{"compound": "TiMo3CN3", "space_group": "P3m1", "system": "V_Mo[0] (site 3 of 3), 32-atom supercell, elemental reference states", "method": "GGA-PBEsol", "formation enthalpy [eV]": 2.7}
{"compound": "Ba2ZrTiO6", "space_group": "P4mm", "system": "H_i[0], 30-atom supercell, elemental reference states", "method": "WC", "remark": "doubtful: it includes the strain energy of another functional's geometry", "formation enthalpy [eV]": 1.0}
{"compound": "chalcopyrite ZnGeP2", "space_group": "I-42d", "system": "neutral P-on-Ge antisite, 32-atom cell, from the pure elements", "method": "PET-OMat-S (machine-learned potential)", "formation enthalpy [eV]": 0.9}
{"compound": "CsAlO2", "space_group": "Fd-3m", "system": "V_Al[0], 32-atom supercell, elemental reference states", "method": "GGA-PBEsol", "remark": "doubtful: it includes the strain energy of another functional's geometry", "formation enthalpy [eV]": 12.6}
{"compound": "Ge3N4", "space_group": "I-43d", "system": "V_N[0], N-rich limit, 28-atom supercell", "method": "PBE+D3(BJ)", "remark": "doubtful", "formation enthalpy [eV]": 2.5}
{"compound": "MoReS3Te", "space_group": "P3m1", "system": "Te_i[0], 24-atom supercell, elemental reference states", "method": "GGA-PBEsol", "remark": "doubtful: it includes the strain energy of another functional's geometry", "formation enthalpy [eV]": 3.6}
{"compound": "TiSnS3Se", "space_group": "P3m1", "system": "Se_Sn[0], 24-atom supercell, elemental reference states", "method": "DFT-LDA", "remark": "doubtful: it includes the strain energy of another functional's geometry", "formation enthalpy [eV]": 1.9}
{"compound": "Pb2SSe", "space_group": "R-3m", "system": "neutral S vacancy, 28-atom cell, from the pure elements", "method": "revPBE", "remark": "doubtful: it includes the strain energy of another functional's geometry", "formation enthalpy [eV]": 1.4}
{"compound": "BiTaN2S", "space_group": "P-6m2", "system": "V_S[0] (6-fold site), 30-atom supercell, elemental reference states", "method": "r²SCAN", "formation enthalpy [eV]": 1.3}
{"compound": "ScGaAl2O6", "space_group": "Cm", "system": "V_Al[0] (site 2 of 2), 30-atom supercell, elemental reference states", "method": "r²SCAN", "remark": "doubtful: it includes the strain energy of another functional's geometry", "formation enthalpy [eV]": 12.9}
{"compound": "Ga6P3Sb2As", "space_group": "P1", "system": "neutral P-on-Ga antisite (site 2 of 3), 48-atom cell, from the pure elements", "method": "MACE-MPA-0 (machine-learned potential)", "formation enthalpy [eV]": 1.8}
{"compound": "WMoSi4", "space_group": "Cmme", "system": "V_Si[0] (next to 1 Mo, 5 Si and 4 W), 36-atom supercell, elemental reference states", "method": "r²SCAN", "remark": "doubtful: it includes the strain energy of another functional's geometry", "formation enthalpy [eV]": 3.0}